{"compound": "UBi2O6(11-20) surface", "space_group": "P-3m1, No. 164", "system": "slab thickness = 3.9 Å", "method": "r2SCAN", "surface energy [J/m²]": 0.4}
{"compound": "Pd2In3(100) surface", "space_group": "P4/mbm, No. 127", "system": "slab thickness = 10.9 Å", "method": "PBEsol", "work function [eV]": 4.5}
{"compound": "YScN2", "space_group": "R-3m", "system": "neutral Y vacancy, 28-atom cell", "method": "r2SCAN+rVV10", "remark": "doubtful: the moment doesn't fit the electron count, so bands are partly filled on this k-mesh", "net spin moment of the cell [μB]": 2.32, "largest spin moment on one atom [μB]": 0.305}
{"compound": "InGa2Al2N5", "space_group": "I4mm", "system": "(110) surface, 6.4 Å film", "method": "r2SCAN+SOC", "remark": "doubtful: it includes the strain energy of another functional's geometry", "surface energy [J/m²]": 0.9}
{"compound": "CaScCuS2Te", "space_group": "Cmcm, No. 63", "system": "neutral Ca-site vacancy (V(Ca)), 36-site supercell, all Δμ = 0 relative to the elemental phases", "method": "LDA", "remark": "doubtful: it includes the strain energy of another functional's geometry", "defect formation energy [eV]": 3.8}
{"compound": "ecandrewsite (ZnTiO3)", "system": "Mg-on-Zn substitution (Mg(Zn)), on 1 of 8 sublattice sites", "method": "HSE06", "lattice constant a [Å]": 5.064, "lattice constant c [Å]": 13.91, "mean distance from the doped site to its 6 nearest neighbours [Å]": 2.110, "change in volume per atom [%]": -0.143}
{"compound": "MgRhNiIn", "space_group": "F-43m", "system": "(110) surface, 4.4 Å film", "method": "r2SCAN+rVV10", "surface energy [J/m²]": 1.5}
{"compound": "Cd2ZnSeTe2", "space_group": "Cmc21", "system": "(100) surface, 13.2 Å film", "method": "PBEsol", "ionization potential [eV]": 5.4}